Calculations on Mn₃SrO₆ [Cc, no. 9] with r2SCAN+U yield an onset of opposite-spin states below the top of the valence band of 1.24 eV and an opposite-spin CBM relative to the overall CBM of 1.17 eV.
With r2SCAN, we obtain for SnPd₆Ba₂Si [C2/m, no. 12] a CIELAB lightness of 77, a CIELAB a* of -1, a b* (CIELAB color) of 0.00 and a CIELAB chroma of 1.